First-principles data

compound & space group & case & theory & calculated band gap Eg [eV] \\
\hline
AgCa2Pt3 & R-3m, No. 166 & cell parameters taken from Ca2Pt3Cu & DFT-PBEsol & 0.00 \\